1. Li2TiO3 in Cmmm: HSE lowest optical phonon frequency at Γ (imaginary shown as negative) -132.9 cm-1
2. Mg<sub>4</sub>IrAuIn<sub>2</sub> in #187: MACE-MPA-0 (machine-learned potential) lowest optical phonon frequency at Γ (imaginary shown as negative) 29.67 cm-1
3. CsYBiH in #156, constrained to the CsInBiH lattice: GGA-PBEsol lowest optical phonon frequency at Γ (imaginary shown as negative) 54.22 cm-1, mean clamped-ion dielectric constant 6.727, orientationally averaged refractive index in the long-wavelength limit 2.594, optical birefringence (extraordinary minus ordinary) -0.352
4. ordered In<sub>0.25</sub>Al<sub>0.75</sub>P<sub>0.75</sub>As<sub>0.25</sub> in #156: GGA-PBEsol lowest optical phonon frequency at Γ (imaginary shown as negative) 53.71 cm-1